Simulation summary

With r²SCAN+rVV10, we obtain for Br$_2$CsFHg (P2$_1$/m, No. 11) a hole mass (at 2° from c) of 1.7 m_e and a hole mass (along b) of 2.3 m_e.
With r2SCAN meta-GGA, we obtain for Ag$_2$O$_6$PV (C2/m, No. 12) a hole mass (at 13° from the normal to the bc plane) of 4.9 m_e, a hole mass (along b) of 6.0 m_e and a hole mass (at 13° from c) of 10 m_e.
With r²SCAN+U, we obtain for BaF$_6$V (C2/m, No. 12) a hole mass (at 3° from [101]) of 15 m_e, a hole mass (at 20° from [10−1]) of 18 m_e and a hole mass (along b) of 25 m_e.
With r2SCAN meta-GGA, we obtain for CaCe$_2$F$_4$Se$_2$ (I4/mmm, No. 139) a hole mass (in the ab plane) of 2.8 m_e.
Calculations on AgSnSeF (P4/nmm) with r2SCAN meta-GGA yield a hole mass (in the ab plane) of 0.38 m_e and a hole mass (along c) of 22 m_e.
With r²SCAN+rVV10, we obtain for C$_{18}$H$_{12}$F$_3$NO$_3$ (P-1, No. 2) a hole mass (at 10° from b) of 12 m_e and a hole mass (at 22° from the normal to the bc plane) of 35 m_e.
With r²SCAN+rVV10, we obtain for AtBr$_2$Fr (R-3m, No. 166) a hole mass (in the ab plane) of 2.0 m_e and a hole mass (along c) of 0.84 m_e.
Calculations on F$_4$Sn (I4/mmm, No. 139) with r²SCAN+rVV10 yield a hole mass (in the ab plane) of 3.0 m_e and a hole mass (along c) of 8.3 m_e.
With r²SCAN+rVV10, we obtain for ordered Hf$_{0.5}$Zr$_{0.5}$Se$_{0.5}$S$_{2.5}$ (Pm, No. 6) a hole mass (along b) of 0.32 m_e, a hole mass (along a) of 2.4 m_e and a hole mass (normal to the ab plane) of 4.7 m_e.
With r²SCAN+rVV10, we obtain for DyPaS4 (P2/m) a hole mass (at 8° from [10−1]) of 0.58 m_e, a hole mass (along b) of 1.3 m_e and a hole mass (at 15° from [101]) of 2.6 m_e.
Calculations on O$_8$SnZr$_3$ (I-42m, No. 121) with r2SCAN meta-GGA yield a hole mass (in the ab plane) of 2.6 m_e and a hole mass (along c) of 2.4 m_e.
With r2SCAN meta-GGA, we obtain for CeMgNP (R-3m, No. 166) a hole mass (in the ab plane) of 2.1 m_e and a hole mass (along c) of 1.9 m_e.
Calculations on ordered Ca$_3$Sb$_{1.5}$P$_{0.5}$ (P2$_1$/c, No. 14) with r²SCAN+rVV10 yield a hole mass (at 17° from c) of 0.59 m_e, a hole mass (along b) of 1.4 m_e and a hole mass (at 17° from the normal to the bc plane) of 2.9 m_e.
Calculations on SrGa2Te4 (I422) with r²SCAN+rVV10 yield a hole mass (in the ab plane) of 0.96 m_e and a hole mass (along c) of 0.19 m_e.
With r2SCAN meta-GGA, we obtain for AuP (Imma, No. 74) a hole mass (along b) of 0.19 m_e, a hole mass (along c) of 0.37 m_e and a hole mass (along a) of 3.4 m_e.
Calculations on C$_{11}$H$_{11}$N$_3$O$_2$S (P-1, No. 2) with r²SCAN+rVV10 yield a hole mass (at 12° from [101]) of 1.1 m_e, a hole mass (at 27° from [110]) of 12 m_e and a hole mass (at 19° from [1−10]) of 12 m_e.